DFT results

| Formula | Symmetry | Method | Cell volume per atom [Å³ per atom] |
|---|---|---|---|
| CaAgBiCl6 | P-31c | r2SCAN+rVV10 | 26.9 |
| Rb2U3NpO12 | C2/m | r2SCAN+U | 19.9 |